DFT results

At the r²SCAN+SOC level, a neutral platinum vacancy (site 1 of 3) in Sr₂Pt₄PdGa₃ in P4̄m2, tetragonal (supercell size: 30 atoms) shows an electronic DOS in a window of about ±0.4 eV centered on the Fermi energy of 0.428 states/eV per atom.
At the GGA-PBEsol level, CePtAl4Ge2 in R-3m shows a largest atomic spin magnetic moment of 0.544 μ_B.
According to HSE, the (100) surface of Ag2HgSiSe4 in I-42m (11.7 Å film) has a conduction band minimum below the vacuum level of 4.79 eV.
At the HSE level, the (100) face of ordered InP₀.₄As₀.₆ in I4̄m2, tetragonal (4.2 Å thin film) shows a γ_surf of 0.47 J m-2.
At the vdW-DF-cx level, tin at the germanium position in A15 Cr₃Ge (sublattice concentration 1/8) shows an energy of substitution of 1.60 eV.
According to r²SCAN, a neutral tungsten vacancy in WTiSiGe₃ in C2, monoclinic (supercell size: 36 atoms) has an average outward displacement of the defect's nearest neighbors of -0.046 Å and a largest displacement magnitude among host-lattice atoms of 0.243 Å.
According to DFT-LDA, a neutral Ga-on-S antisite (site 2 of 4) in Ga5Al3Se4S4 in P3m1 (48-atom cell, from the pure elements) (remark: doubtful: it includes the strain energy of another functional's geometry) has a formation energy E_f of 3.22 eV.
According to r²SCAN, the (0001) surface of Ni3AuBi8 in R-3 (11.2 Å film) has a nearest-neighbor distance averaged over all atoms of 2.613 Å, a geometric slab thickness excluding atomic radii of 9.936 Å and a smallest interatomic separation of 2.507 Å.
According to GGA-PBEsol, Hf₂Au₃ in I4/mmm, tetragonal has a formation energy from the elements of -0.55 eV/atom.
At the r²SCAN level, In substituting for Al in TiAuAl in I4mm (1 in 9) shows an electronic DOS in a window of about ±0.4 eV centered on the Fermi energy of 0.567 states/eV per atom.
At the optB88-vdW level, a two-dimensional crystal of AsSe₂ in C2/m, monoclinic (3-layer) shows a hole effective mass (harmonic mean over directions) of 0.196 mₑ.
According to MACE-MPA-0 (machine-learned potential), Ni₂CuAgInSn in Amm2, orthorhombic has a volume of 17.9 Å³/atom.